Simulation summary

an N vacancy with added 2 F near the interface of Al2O3 on GaN(0001), 1.5 Å into the GaN from interface 1, the Ga face, (0001), of GaN against Al2O3 | DFT-HSE06 (remark: one site in one model; the defect moves or rebonds away from this site; includes a wider rearrangement of the stack; a lower state of another sort isn't counted; not checked against measurements) | binding energy (positive if bound) relative to 2 separate atoms of interstitial F 5.1 Å into the GaN (Fermi level at the VBM of GaN): 4.71 eV